At the r²SCAN+U level, rhombohedral RbTi2V3O12 [R-3c] shows a bulk modulus of 99 GPa.
At the r2SCAN level, cubic NiMn2Se4 [Fd-3m] shows a bulk modulus of 67 GPa.